{"compound": "reaction Ru(C2H5)Cp(CO)2* → Ru(C2H4)Cp(CO)2* + H* on Ru(10-15) precovered with 8.9 O per nm²", "system": "1.69 nm² cell", "method": "optB88-vdW//rev-vdW-DF2", "remark": "the same calculation in rev-vdW-DF2 missed its lab check on clean surfaces' barriers; the layer rearranges into a higher form than its reference, and a lower one may exist; the layer has a lower arrangement that the search missed; the search may have missed a lower arrangement of the layer; further bonds break past the saddle", "transition-state energy relative to the adsorbed reactant [eV]": 1.54}
{"compound": "the reaction IrCl(CO)3* → Ir(CO)3* + Cl* on Ir(111) precovered with 3.9 C2H5 per nm²", "system": "1.03 nm² cell", "method": "rev-vdW-DF2", "remark": "this method missed its lab check on clean surfaces' barriers; the layer rearranges into a higher form than its reference, and a lower one may exist; an adsorbed state may be short-lived; it may split as it lands; the saddle has no imaginary mode on a rigid slab", "transition-state energy relative to the adsorbed reactant [eV]": 0.32}
{"compound": "elementary step CH3CH(CH3)OH* → CH3CH(CH2)OH* + H* on the Rh(111) surface precovered by 2.5 Me-amd nm⁻²", "system": "1.57 nm² cell, Me-amd: N,N'-dimethylacetamidinate", "method": "r²SCAN+rVV10//rev-vdW-DF2", "remark": "the same calculation in rev-vdW-DF2 missed its lab check on clean surfaces' barriers; the slab's lower magnetic state isn't used", "transition-state energy relative to the adsorbed reactant [eV]": 0.72}
{"compound": "reaction Mo(CH2CHCH2)Cp(CO)2* → Mo(CH2CHCH2)(CO)2* + (Cp)* on Mo(111)", "method": "RPBE//rev-vdW-DF2", "remark": "the barrier may be far too high, as the path may not begin at the reactant's lowest pose; only an estimate, as no saddle converged", "transition-state energy relative to the adsorbed reactant [eV]": 1.33, "E_TS − E(gas-phase reactant) [eV]": -0.72}